According to rev-vdW-DF2, SiMe3F adsorbed on bare Ru(0001) (molecular adsorption, coverage 0.99 nm⁻²) (remark: at best metastable, as a reacted form is lower in r2SCAN+rVV10) has a d_min(F_ads-Ru_surf) of 2.43 Å.